Compound	Symmetry	Theory	Fermi-level density of states [per eV per atom]
Ca3Zn2Ge3	Cmcm	r²SCAN	0.080
Ba<sub>2</sub>SrCa<sub>6</sub>	C2/m	r²SCAN	0.79
LiCu<sub>2</sub>P<sub>2</sub>	I4/mmm	r²SCAN	0.18
Pd5InGe	P4/mmm	r²SCAN	0.28
Na<sub>4</sub>LiPa<sub>3</sub>S<sub>8</sub>	R-3m	r²SCAN	0.39
YHf<sub>3</sub>Rh<sub>4</sub>	R-3m	r²SCAN	0.44
TiV5Ir2	P-4m2	r²SCAN	0.57
Y<sub>2</sub>AgSi	Amm2	r²SCAN	0.51
RhCu<sub>5</sub>Zn<sub>6</sub>	Cmmm	r²SCAN	0.31
YNi3CuAl	P2/m	r²SCAN	0.60
Y4Ni2In5	P2/m	r²SCAN	0.60
Fe2Rh3Pd3	Pmmm	r²SCAN	0.77
SrZn<sub>2</sub>Ga	Amm2	r²SCAN	0.37
Zr<sub>6</sub>CoSi<sub>2</sub>	P-62m	r²SCAN	1.18
PdCu<sub>6</sub>Ag	P4/mmm	r²SCAN	0.24
Y2Au3Zn4Al	P-4m2	r²SCAN	0.45